crystal, symmetry, case, theory, remark, result
Cu₂Au₉Fe, "P4/mmm, No. 123", lattice fixed to that of FePt₉Cu₂, SOGGA, -, density of states within about 0.4 eV of the Fermi energy 0.533 states/eV per atom; DOS spin polarization near EF -55.82 %; maximum atom-resolved spin moment 2.903 Bohr magnetons
titanium triselenide, "Cmcm, No. 63", +1.2% (010) biaxial strain, r²SCAN+D3(BJ), -, E(ε) − E(0) 2.323 meV/atom; half-trace of the in-plane stress tensor (compression negative) 1.519 GPa
C₂₇H₂₂N₂O, "P-1, No. 2", at 3 gigapascals, HSE06+D3(BJ), doubtful, CBM effective mass 1.71 mₑ
HfSc₂MgO₆, "P-6m2, No. 187", -, hybrid DFT (HSE06), -, calculated band gap 1.7 eV
Cu₄Zn₂Pt, "R3m, No. 160", lattice fixed to that of NiZn₂Cu₄, DFT (r2SCAN), -, average nearest-neighbor distance 2.501 Å; average distance from the Pt site to its 12 nearest neighbors 2.617 Å
Au4Ag4Ge, I4/mmm, -, DFT-PBEsol, -, compression modulus 135 GPa
ordered Al₁.₅Ga₀.₅Se₃, "Cm, No. 8", -, hybrid DFT (HSE06), -, calculated Eg^dir 3.001 eV; hole effective mass mh* harmonically averaged over directions 0.550 mₑ
CaB2S4, Cccm, -, DFT (r2SCAN), -, lattice constant a 5.177 Å; length of lattice vector b 9.857 Å; lattice constant c 9.884 Å; density ρ 2.502 g/cm3; average nearest-neighbor distance 2.073 Å